DFT results

[r2SCAN+rVV10] LiW2O4I2Br3 (P-1): shear modulus = 12 GPa, Young's modulus = 30 GPa
[DFT-r2SCAN] Rh3Zn2Al (P4/mmm): shear modulus = 99 GPa, Young's modulus = 256 GPa